Computed values

At the r2SCAN+U+V level, Na2MnTiS4 (P2/m) (element: Mn) shows a mean U by linear response in r2SCAN of 5.42 eV and a mean V to the ligands by linear response in r2SCAN of 0.39 eV.